Computed values

molybdenum incorporated at one Al lattice site 4.7 Å beneath the Al-terminated (001) surface of CuAl₂ (θ) / rev-vdW-DF2 / vertical position of Mo above the clean surface's outermost atoms: -4.73 Å / off-center displacement of Mo: 0.33 Å / closest molybdenum–aluminum contact distance: 2.55 Å / closest molybdenum–copper contact distance: 2.71 Å / Bader effective charge of Mo: -0.63 e / maximum displacement of the host atoms: 0.22 Å
TiBr₄ on hydroxylated monoclinic ZrO₂(1̄11) with 4.5 bridging OH per nm², coverage 0.75 × 10¹⁴ cm⁻², molecular state / RPBE-D3//r2SCAN+rVV10 (remark: not checked against measurements; a bond of the surface opens) / ΔE_ads (negative means binding): -2.17 eV